First-principles data

AM05 predicts that TcRbF6 (space group No. 225) has a lowest optical phonon at the zone centre (negative if imaginary) of -35.53 cm⁻¹.